{"compound": "Al₄PAs₃", "space_group": "Pmm2, orthorhombic", "system": "Ge replacing As (Ge_{As}) (site 2 of 2), 1/12 substitution", "method": "LAK", "remark": "doubtful: it includes the strain energy of another functional's geometry", "substitution energy [eV]": 2.3}
{"compound": "fcc Ru", "system": "substitutional Au (Au_{Ru}), 1/27 substitution", "method": "SevenNet-l3i5 (machine-learned potential)", "substitution energy [eV]": 1.0}